r2SCAN with HSE06 band edges predicts that H_i in LaNb7O12 [P21/c, monoclinic] (at the defect's most favorable μ limit) has a formation energy with Fermi level in mid gap of 0.09 eV. r2SCAN gives the (010) surface of RbC2N7O6 [P-1, triclinic] (outermost layer O, subsurface O and N, from the bulk band edges) an electron affinity of 4.66 eV.